Computed values

At the HSEsol level, LuCuMgS₃ (Cmcm) shows a ΔEf of -1.5 eV/atom. According to r²SCAN+rVV10, Ba3Cd2Sb2Te2 (R-3m) has a ΔEf of -1.3 eV/atom. According to DFT (r2SCAN), RbScS₂ (R-3m) has a ΔEf of -2.0 eV/atom. At the DFT (r2SCAN) level, Tc₃O₈ (Cmmm) shows a ΔEf of -1.5 eV/atom. According to DFT-PBE, GdMg₇ (Cmcm) has a ΔEf of 0.0 eV/atom. According to DFT-PBE, BeIn₂S₄ (Fd-3m) has a ΔEf of -0.6 eV/atom. At the DFT-PBE level, CaPtGa (Pnma) shows a ΔEf of -0.9 eV/atom. Experiment gives SmTl3 (Pm-3m) a formation enthalpy of -37.91 kcal/mol (AuCu3 type, 298 K, DTA). According to DFT (r2SCAN), SmTl₃ (Pm-3m) has a ΔEf of -0.4 eV/atom. According to hybrid DFT (HSE06), CoVO(AsO₄) (C2/c) has a ΔEf of -1.8 eV/atom. Experimentally, B4C (R-3m) has a formation enthalpy of -0.147 eV/atom (298.15 K). According to r²SCAN+rVV10, rhombohedral B₄C has a ΔEf of -0.1 eV/atom. According to DFT (r2SCAN), LiMgNiIn (F-43m) has a ΔEf of -0.3 eV/atom. According to DFT-PBE, Cs₂AgVS₄ (Fddd) has a ΔEf of -1.0 eV/atom. According to DFT (r2SCAN), K₂AuAs (C2/c) has a ΔEf of -0.6 eV/atom. At the r²SCAN+U level, MnU₂O₆ (I4/mmm) shows a ΔEf of -3.2 eV/atom. In experiments on MnO (cubic, Fm-3m), the formation enthalpy is -1.996 eV/atom (298 K). At the r²SCAN+U level, MnO (I-4m2) shows a ΔEf of -2.0 eV/atom. At the DFT (r2SCAN) level, K2NaAgF6 (Fm-3m) shows a ΔEf of -2.3 eV/atom. According to r²SCAN+rVV10, ThSbI (Pnma) (no spin) has a ΔEf of -0.9 eV/atom. At the DFT-PBE level, CoCrO3 (R3c) shows a ΔEf of -1.5 eV/atom. According to DFT-PBE, Rb₂Ti₂O₅ (C2/m) has a ΔEf of -2.7 eV/atom. At the DFT-PBE level, LiBaBi (Pnma) shows a ΔEf of -0.9 eV/atom. According to DFT (r2SCAN), TiCuAl (Cmcm) has a ΔEf of -0.4 eV/atom. According to r²SCAN+U, Mn₂VWO₆ (P1) has a ΔEf of -2.2 eV/atom. According to r²SCAN+rVV10, LuThBi (I4/mmm) has a ΔEf of -0.5 eV/atom. According to DFT-PBE, Y₃Mg₃FeSb₂ (P-62m) has a ΔEf of -0.6 eV/atom. At the DFT (r2SCAN) level, NaCaSiO₃(OH) (P2₁) shows a ΔEf of -2.6 eV/atom. Experimentally, K3W2Cl9 (P63/m) has a formation enthalpy of -2355 kJ/mol (298 K, combustion and solution calorimetry). According to HSEsol, K₃W₂Cl₉ (P6₃/m) has a ΔEf of -1.4 eV/atom. According to DFT-PBEsol, Si7O2N7H3 (P1) has a ΔEf of -1.2 eV/atom. According to DFT-PBE, Gd₂Sb (I4/mmm) has a ΔEf of -0.8 eV/atom. According to hybrid DFT (HSE06), Cs₂PbSnI₆ (Fm-3m) has a ΔEf of -1.1 eV/atom. At the r²SCAN+U level, CdNiTc2O6 (Pc) shows a ΔEf of -1.5 eV/atom. At the r²SCAN+rVV10 level, FeAu₃Cl₆ (R-3) shows a ΔEf of -0.6 eV/atom. At the DFT-PBE level, Ta₆Ni₅B₄ (Immm) shows a ΔEf of -0.5 eV/atom.